We ran DFT-r2SCAN on interstitial P at the Σ3 (111)[1-10] symmetric tilt grain boundary in bcc W (one P atom per 0.17 nm² of boundary, pulled along its normal at 0 K with the lateral lattice held, 30-site bicrystal 4.5 Å across at its narrowest with boundaries 14 Å apart) (remark: not checked against measurements) and found that its last normal stress before it first gives way is 22.6 GPa.